Calculated properties

formula, case, method, average Al-host bond distance d_avg (surface atomic layer) [Å], mean length of the Al atom's bonds to the host (in the second atomic layer (a fourfold site next to one cation)) [Å], mean length of the Al atom's bonds to the host (in the second atomic layer (a fourfold site next to two cations)) [Å], mean length of the Al atom's bonds to the host (in the second atomic layer (a threefold site next to one cation)) [Å], mean length of the Al atom's bonds to the host in the fourth atomic layer [Å], average Al–host bond length for Al in the sixth atomic layer [Å]
clean GaP(001)-(2×4) with surface heterodimers, "neutral Al atom on Ga's site, 2.36 nm² cell", r2SCAN+rVV10, 2.47, 2.46, 2.48, 2.42, 2.40, 2.37